Computed values

- Ru3Zn [P-6m2], biaxially strained by +2% in the (10-10) plane: SCAN+rVV10 calculated energy band gap 0.00 eV
- In2AlN2As [P3m1]: HISS calculated energy band gap 0.00 eV
- CsMgBiBr6 [P312]: HLE17 calculated energy band gap 4.00 eV
- AgZn2Ga [R3m], +3.38% shear deformation between [1-100] and [11-20]: HISS calculated energy band gap 0.00 eV
- TaAlF6 [Fm-3m]: HSE06 calculated energy band gap 4.34 eV
- CaPbTe2 [R-3m]: r2SCAN calculated energy band gap 1.90 eV
- HfIrRhNi [Pmmm]: HSE06 calculated energy band gap 0.00 eV
- NaBiHf2O6 [Imm2], [001] axis strained uniaxially by +1%: HSE06 calculated energy band gap 4.34 eV
- Nb3VFe4Sb4 [P-43m]: GW (G0W0@PBEsol) calculated energy band gap 0.31 eV
- RbYO2 [R-3m]: LDA calculated energy band gap 3.51 eV
- Hf3Te [Pm-3m]: HISS calculated energy band gap 0.00 eV
- HgMg3Te4 [Amm2], [001] axis strained uniaxially by -1%: PBEsol calculated energy band gap 0.93 eV